## CoSi2(111) (bare, Si-Co-Si termination), surface Co atom (bonded to 7 Si, and to 2 C of the adsorbate; 0.4 Å below the adsorbate-free surface's top heavy atom; one of 3 alike) beside intact adsorbed benzene, coverage 0.91 × 10¹⁴ cm⁻²
RPBE ΔSCF on r2SCAN+rVV10 geometries results
remark: its lab check passed, but had no case like this
core-level Co 2p3/2 binding-energy shift (relative to the substrate's own line): 0.08 eV